Computed values

## BaPdSi2Sn (I4mm), +4.5% shear deformation between [001] and [110]
LAK results
average DOS within approximately ±0.2 eV of the Fermi level: 0.345 states/eV per atom

## Mo2MnVPt4 (Cmmm)
LDA results
average DOS within approximately ±0.2 eV of the Fermi level: 0.911 states/eV per atom
degree of spin polarisation around E_F: 8.23 %
maximum spin magnetic moment on a single atom: 2.730 μ_B